formula; space group; case; functional; remark; result
wurtzite BeO; -; H–F defect pair (Hᵢ–F_O), charge -2, Cs symmetry, local vibrational mode: the 2nd highest of 3; HSE06 at r2SCAN's lattice; -; harmonic mode frequency ω (104-site supercell, Brillouin zone sampled at one point) 1920 cm-1
polar orthorhombic HfO₂; Pca2₁, #29; Sc–C defect pair (ScHf–CO), charge +2, at a 3-fold site of O, C1 symmetry, local vibrational mode: the highest of 2; PBEsol at r2SCAN's lattice; its lab check passed, but had no case like this; harmonic frequency ω 1072 cm-1
(101) surface of α-cristobalite SiO₂ with 4.9 Q³ silanols/nm²; -; "gain peak (mostly the O-H stretch of weakly hydrogen-bonded OH bonded to Si; the higher in wavenumber of 2 such) in the infrared difference spectrum (after less before, reacting groups only, field normal to the surface, 20 cm-1 line width) of the step Mg-O-H* + HfCl4 → Mg-O-HfCl3* + HCl (earlier: MgCp2 binds at O-H and loses Cp as CpH, then H2O replaces the grafted group's Cp with OH, releasing CpH), 1.6 nm² per periodic cell"; r2SCAN+rVV10; "such values missed their lab check in r2SCAN+rVV10; other bonds also changed, which the equation doesn't show; the product may have lower forms"; harmonic frequency ω 3790 cm-1
cubic Y2O3; Ia-3; N on O's site next to N on O's site, charge +3, C1 symmetry, local vibrational mode: the only one, mainly a stretch of N-N; RPBE at r2SCAN's lattice; its lab check passed, but had no case like this; harmonic frequency ω 1812 cm-1
β-Si3N4(0001) with 6.0 NH2 and 6.0 NH per nm²; -; band of the antisymmetric Si-N stretch of NH bonded to two Si (one mode per cell) at the reacting site after the step N-H* + HfBr4 → N-HfBr3* + HBr, 1.5 nm² cell; r2SCAN+rVV10; "such values missed their lab check in r2SCAN+rVV10; the product may have lower forms"; harmonic frequency ω 969 cm-1
hydroxylated monoclinic ZrO2(001), with 7.5 bridging OH per nm²; -; "band of the symmetric Mo-O stretch of O bonded to Mo and two Zr (mixed with the skeletal bend at Zr bonded to seven O; skeletal bend at Zr bonded to six O; one mode per cell) at the reacting site after the step O-H* + MoO2Cl2 → O-MoO2Cl* + HCl, 1.1 nm² cell"; PBEsol; "such values missed their lab check in r2SCAN+rVV10; the product may have lower forms; less sure, as it couples to atoms that were held"; harmonic frequency ω 628 cm-1
amorphous InGaZnO4 with 6.9 OH per nm²; -; band of the O-H stretch of hydrogen-bonded OH bonded to Ga and In (one mode per cell) at the reacting site before the step O-GaMe2* + H2O → O-GaMe(OH)* + CH4 (earlier: GaMe3 binds at O-H and loses Me as CH4), 1.2 nm² cell; r2SCAN+rVV10; "such values missed their lab check in r2SCAN+rVV10; one small patch, and a learned potential made the glass"; "harmonic frequency ω 3386 cm-1; harmonic band position after H → D exchange 2470 cm-1"
clean Si(001)-2×1, with its top two layers of Ge; -; band of the bend of GeH bonded to three Ge (2 modes per cell) at the reacting site after the step AsH3(g) → AsH2* + H* (at the two atoms of one dimer (bare Ge and bare Ge)), 2.4 nm² per periodic cell; PBEsol; the product may have lower forms; harmonic vibrational frequency (intensity-weighted average) 533 cm-1
bare Mo(110); -; "band of the C-C stretch of C bonded to three C and Mo (mixed with the bend of CH bonded to two C and three Mo; one mode per cell) at the reacting site after the step Pt(MeCp)Me3 → Pt(MeCp)Me2* + Me*, 1.1 nm² cell"; rev-vdW-DF2; "such values missed their lab check in r2SCAN+rVV10; other bonds also changed, which the equation doesn't show; the product may have lower forms"; harmonic frequency ω 806 cm-1
α-Al₂O₃; -; Hf–C defect pair (HfAl–CO), charge 0, C1 symmetry, local vibrational mode: the only one; r²SCAN; its lab check passed, but had no case like this; "harmonic frequency ω 951 cm-1; harmonic vibrational wavenumber after ¹²C → ¹³C isotopic substitution of the defect's C 924 cm-1"
bare GaN(101̄0) surface; -; "band of the rock of CH3 bonded to Si (the 3rd highest in wavenumber of 3 such; one mode per cell) at the reacting site after the step SiMe3(NMe2) → SiMe3* + NMe2*, 1.0 nm² per periodic cell"; rev-vdW-DF2; the product may have lower forms; harmonic frequency ω 641 cm-1
bare Ru(0001) surface; -; "band of the Ru-C stretch of CH bonded to two C and Ru (mixed with the skeletal bend at CH bonded to two C and Ru; one mode per cell) at the reacting site after the step C5H5* → C5H4* + H* (earlier: Cp is adsorbed alone), 1.0 nm² per periodic cell"; PBEsol; "such values missed their lab check in r2SCAN+rVV10; the product may have lower forms"; harmonic frequency ω 395 cm-1